DFT results

Task: estimate the LDA result for In7PAs4Sb2 [R3m] (remark: doubtful: it includes the strain energy of another functional's geometry).
Answer: E_form -0.15 eV/atom